Simulation summary

formula, space group, method, remark, magnetic moment [μB per atom]
Ba3Fe2Sc2Nb2As2N6S, I4/mmm, DFT-r2SCAN, -, 0.00
GaCrVO4, Imma, r2SCAN+U, -, 0.00
LaOsO4, Cmc2_1, DFT-HSE06, -, 0.00
Pd2C, Pnnm, DFT-r2SCAN, -, 0.00
Al3Sn2F17, C2/c, DFT-r2SCAN, -, 0.00
Ca3Co2O5, P-3m1, r2SCAN+U, the magnetic order is undecided, 0.00
MgSi7As2, I-4m2, r2SCAN+rVV10, -, 0.00
BaLa3As3S, P3m1, DFT-r2SCAN, -, 0.00
K4AgTeS2, C2, DFT-r2SCAN, -, 0.00
La2HfO4, Pmm2, DFT-r2SCAN, -, 0.07
magnesium dimolybdate (MgMo2O7), P2_1/c, r2SCAN+rVV10, -, 0.00
Sn3NbTe5, I-4, r2SCAN+rVV10, the magnetic order is undecided, 0.00
Tm5ZrMnCo9Si2, R3m, DFT-r2SCAN, 4f moments left out; the magnetic order is undecided, 0.00
InAlSe2, C2/c, r2SCAN+rVV10, -, 0.00
Mg5SiP2, C2, r2SCAN+rVV10, -, 0.00
YPd3Bi3, P3, r2SCAN+rVV10, -, 0.00